Calculated properties

Crystal  Symmetry  Theory  Result
HfZrN2  P63/mmc  r²SCAN  lattice constant a 3.192 Å; lattice constant c 10.77 Å; density 10.40 g/cm³; mean distance to the nearest neighbour 2.253 Å; shortest distance between two atoms 2.221 Å
Zr$_4$RhCu$_3$  R$\bar{3}$m  SOGGA  density of states within about 0.4 eV of the Fermi level 0.882 states/eV per atom